Computed values

According to HSE06 on r2SCAN geometries, an O atom (bonded to 3 In and 1 Ga at 1.89 to 2.30 Å) in a-InGaZnO4 model prepared by cooling at 3 K/ps (defect-free, melt-quenched sample 5) (remark: such values missed their lab check; a learned potential made the glass) has a ¹⁷O quadrupolar coupling constant C_Q of -2.09 MHz.